Compound	System	Theory	Remark	Cartesian harmonic force constant k coupling the two atoms along their bond [eV/Å²]	Band composition (share of the assigned motion) [%]
AlN(10-10), with one NH2 on each top Al and one H on each top N	band of the Al-N stretch of NH bonded to Al and Hf (mixed with the motion of the slab's own bonds; one mode per cell) at the reacting site after the step N-H* + Hf(NMe2)4 → N-Hf(NMe2)3* + HNMe2, 0.9 nm² cell	r²SCAN+rVV10	noisy force constants; the product may have lower forms	15.7	42